Formula  System  Method  Remark  Core-electron binding energy shift ΔCEBE of Zn 2p from the Zn mean in the defect-free film [eV]
low-density a-InGaZnO4 model with ρ = 5.24 g·cm⁻³  Zn atom (neighbours O at 1.89, 1.97, 1.97 and 2.05 Å; nearest metal Zn at 2.77 Å), pristine, quenched model 1  HSE06 ΔSCF on r²SCAN geometries  not checked against measurements; a learned potential made the glass  0.11